the reaction Hf(N(CH3)2)(Cp)* → Hf(N(CH3)2)* + (Cp)* on Si-terminated HfSi(210) (axes b < c < a) / rev-vdW-DF2 (remark: this method puts whole depositions too far uphill) / ΔE of reaction with adsorbates at infinite separation 1.44 eV